Within PET-MAD-S 1.6 (machine-learned potential), ordered In0.5Al0.5N in Pmn21, No. 31 (uniaxial strain ∥ [010]: +1.6%) is found to have a cell volume per atom of 12.8 Å³ per atom.
Al2SiS in I-42d (+2% uniaxial strain along [100]) was studied in DFT-PBEsol, where its cell volume per atom equals 21.7 Å³ per atom.
Within DFT-PBEsol, PdAg8 in I4/mmm is found to have a DOS within ~0.2 eV of EF of 0.261 states/eV per atom.
Within SCAN, lanthanum fluoroselenide (LaSeF) in P63mc, No. 186 is found to have an E_f of -3.19 eV atom⁻¹.
Within DFT-r2SCAN, Fr2Na3Br2Cl3 in Cm, No. 8 is found to have an E_f of -2.02 eV atom⁻¹.
Within PET-MAD-S 1.6 (machine-learned potential), Ti6SiSn2 in P-62m, No. 189 is found to have a c44 of 71.98 GPa, a Voigt-Reuss-Hill Poisson ratio ν_VRH of 0.316, a polycrystalline longitudinal sound velocity of 5.498 km/s, a polycrystalline shear wave velocity of 2.852 km/s and a Debye temperature ΘD from the average sound velocity of 363.1 K.
Within DFT-HSE06, ordered CdS0.5Se0.25Te0.25 in R3m, No. 160 is found to have a calculated minimum direct band gap of 0.755 eV and a hole eff. mass (directional harmonic avg.) of 0.312 m₀.
CuAgIn2Se2Te2 in P1 (+0.75% shear strain between [010] and [100]) was studied in DFT-HSE06, where its calculated energy gap equals 0.89 eV.